First-principles data

According to HSE06, N at a substitutional site in diamond cubic silicon (Fd$\bar{3}$m, cubic) (charge 0, spin 1/2, about C3v symmetry, nucleus: Si with 4 Si at 2.35 Å, 3.73 Å from the atom with the most spin, mean of 3 alike) (remark: the isotropic part lacks core polarization) has a ²⁹Si Fermi contact term of -32.8 MHz and an anisotropic ²⁹Si hyperfine constant b (A∥ = a + 2b) of -3.92 MHz.